Simulation summary

* gas-phase reaction Mo(MeCp)(CO)(NO) + SiH3NHSiH3 → MoH(N(SiH3)2)(MeCp)(CO)(NO), second reactant: a molecular model of an imide bridge; surface modeled: silicon nitride: ωB97M-V//ωB97X-D3(BJ) (remark: not checked against measurements) activation enthalpy at 298 K (from separated reactants, singlet path) -19.9 kJ/mol
* Hf₀.₅Zr₀.₅O₂, tetragonal, S.G. P42/nmc, cation sites 6.25% Ga and 6.25% P, zero external stress, random alloy modelled by one Hf₁₄Zr₁₄Ga₂P₂O₆₄ SQS: r2SCAN+rVV10 (remark: the tetragonal cell is distorted, and is tetragonal only on average) volume per cation site 33.24 Å³
* gaseous TaCl(NMe2), name: chloro(dimethylamido)tantalum: G0W0@ωB97X-D3(BJ)//ωB97X-D3(BJ) (remark: not checked against measurements; a ground state's spin is unsure; spin-contaminated) binding energy of occupied level 13 (counted from the highest, with levels of like energy grouped) 20.7 eV, binding energy of occupied level 14 (counted from the highest, with levels of like energy grouped) 23.7 eV, binding energy of occupied level 15 (counted from the highest, with levels of like energy grouped) 24.2 eV, binding energy of occupied level 16 (counted from the highest, with levels of like energy grouped) 28.1 eV
* layered hexagonal (held flat) AlN with Mg on 8.33% of the cation sites and Sn on 8.33% of the cation sites, stress-free, one quasi-random Al40Mg4Sn4N48 cell: r2SCAN+rVV10 effective coordination number of N 4.5, mean bond length of N 1.968 Å